Computed values

| Formula | Space group | Case | Method | Calculated band gap [eV] |
|---|---|---|---|---|
| BiSbTe₃ | C2/m | C2/m-ordered, unlike-pair fraction 56% | HSE06 | 0.3 |
| Al₅Ga₂InN₈ | P4̄2m | - | vdW-DF | 2.7 |